Calculations on GaIn₂KI₄ in P2/m, No. 10 with PBEsol (remark: doubtful) yield a hole effective mass (harmonic mean over directions) of 0.234 mₑ.
With PBEsol, we obtain for NaRbPo in P4/nmm, No. 129 a k at 193 nm of 1.369.
With rev-vdW-DF2, we obtain for GeSbTe₃ in R3m, No. 160 (biaxial ε_∥ = +1.5%, (0001) plane) (remark: doubtful) an energy relative to the unstrained structure of 2.670 meV per atom.
With PBEsol, we obtain for CdPb₆S₇ in I4/mmm, No. 139 a conduction-band effective mass of 0.26 mₑ.
With PBEsol, we obtain for Co2AlSi in Fm-3m (spins alternating (110) planes) a mass density of 6.709 g/cm³ and an average nearest-neighbour interatomic distance of 2.404 Å.
Calculations on Pt2Cu2Mn in R-3m with mBEEF (remark: not the ground state) yield a net spin moment of 0.82 μ_B/atom.
Calculations on GaHgSbSe in R3m, No. 160 with HSE06 yield a computed E_g of 0.25 eV.
With LDA, we obtain for BaKP in F4̄3m, No. 216 an atomic volume of 34.2 Å³/atom.